Computed values

According to DFT (LDA), the (10-10) surface of wurtzite BP in P63mc (13.8 Å film) has an ionization potential (IP) of 5.15 eV. At the DFT-PBEsol level, an Y atom occupying an Au lattice site in L10 CuAu (1 in 16) shows an a-axis lattice constant of 2.896 angstrom, a c-axis length of 3.453 angstrom, a mean distance between the dopant and its 12 nearest neighbours of 2.828 angstrom and a lattice volume change on a per-atom basis of 1.944 %. According to PET-OMat-S (machine-learned potential), the (11-20) surface of SrBeSbH in P3m1 (16.8 Å film) has a surface energy per unit area of 0.63 J/m². At the DFT (r2SCAN) level, the (100) surface of LiZnPO4 in I-4 (7.1 Å film) (remark: doubtful: the cell isn't fully relaxed) shows a conduction band minimum below the vacuum level of 3.42 eV. At the LAK level, the (001) surface of NaCdSbS3 in C2/c (16.5 Å film) shows a conduction band minimum below the vacuum level of 2.55 eV. At the vdW-DF2 level, CuScSe2 in P3m1, No. 156 shows a volume of 23.3 Å³ per atom. At the r2SCAN+SOC level, PdCu2In in P4/mmm shows an electronic density of states near the Fermi level (within about 0.4 eV) of 0.348 states/eV per atom. According to EV93, a C atom occupying a N lattice site (next to 3 Ga and 1 Sc) in Ga3In2ScN6 in P3m1, No. 156 (1 in 24) has a total magnetic moment per cell of 0.984 μ_B and a maximum atom-resolved spin moment of 0.328 μ_B. At the HSE06+D3(BJ) level, AuAsS4 in P-1, No. 2 shows a calculated largest eigenvalue gap in the neighborhood of the Fermi level of 1.922 eV and a calculated HOMO-LUMO energy gap ΔE_HL of 1.922 eV. According to DFT-PBEsol, Al6N4AsP in Cm, No. 8 has an ε_s of 13.4. At the r2SCAN+SOC level, a Zn atom occupying a Mg lattice site in Pd2ScMg2 in P-3m1, No. 164 (1 in 12) shows an electronic density of states near the Fermi level (within about 0.4 eV) of 0.524 states/eV per atom. At the DFT-PBEsol level, chalcopyrite AgAlSe2 in I-42d shows an a-axis lattice constant of 5.908 angstrom, a c-axis length of 11.04 angstrom, a density ρ of 5.049 g/cm³, a mean nearest-neighbour distance of 2.455 angstrom and a mean nearest-neighbour (NN) distance of silver for a coordination number of 4 of 2.611 angstrom. Experiment gives it a = 5.96 Å (chalcopyrite, 300 K) and a density of 5.07 g/cm³ (chalcopyrite, X-ray). According to DFT (LDA), a neutral Si antisite on the Fe site in Fe2Si3 in P-3m1, No. 164 (30-atom cell) has an electronic density of states near the Fermi level (within about 0.4 eV) of 0.437 states/eV per atom. According to DFT (r2SCAN), a (001)-oriented ZnNi8Si2 surface in Immm, No. 71 (15.8 Å film) has a surface energy per unit area of 2.45 J/m². At the DFT (r2SCAN) level, Ga2Ni4VZr in P4/mmm, No. 123 shows a volume of 12.9 Å³ per atom. According to DFT-PBEsol, a neutral Pb antisite on the Sr site in PbSr4O5 in I4, No. 79 (30-atom cell, from the pure elements) has a formation energy E_f of 3.61 eV. At the DFT (r2SCAN) level, Pb5SnSeTe3S2 in Pm, No. 6 shows a heat of formation of -0.51 eV atom⁻¹. According to DFT-PBEsol, the (010) surface of Cd3Hg2STe4 in P1 (4.5 Å film) has a calculated lowest direct bandgap of 1.701 eV. At the optB88-vdW level, the (101) surface of HfSb2 in I4/mcm (4.5 Å film) (remark: doubtful: it includes the strain energy of another functional's geometry) shows a surface energy per unit area of 1.01 J/m². According to r2SCAN+SOC, a neutral N interstitial in IrRh2Al8 in P1 (33-atom cell) has an electronic density of states near the Fermi level (within about 0.4 eV) of 0.279 states/eV per atom. At the hybrid DFT (HSE06) level, a (10-10)-oriented SnPt3Sc2 surface in P-3m1, No. 164 (4.0 Å film) (remark: doubtful) shows an electronic density of states near the Fermi level (within about 0.2 eV) of 0.421 states/eV per atom. According to MS1, a neutral Mg vacancy defect in ZnMgSSe in P63mc, No. 186 (32-atom cell, from the pure elements) (remark: doubtful: it includes the strain energy of another functional's geometry) has a formation energy E_f of 5.76 eV. According to DFT (LDA), F substituting for O (next to 4 Sn) in a sheet of Sn3CuO4 (1 in 16) (remark: doubtful: it includes the strain energy of another functional's geometry) has a substitution energy of -0.98 eV. According to EV93, a neutral Ga-on-Al antisite (site 5 of 5) in Zn3GaAl12 in P4/mmm (32-atom cell) has an electronic density of states near the Fermi level (within about 0.4 eV) of 0.387 states/eV per atom.